Calculated properties

formula; method; adsorbate net charge from Bader charge analysis [e]; work function shift on adsorption at 1 adsorbate per 1.35 nm² [eV]; highest-frequency harmonic mode of the adsorbate [1/cm]
Ru(10-15) with adsorbed BH₂; rev-vdW-DF2; -0.30; 0.01; 1696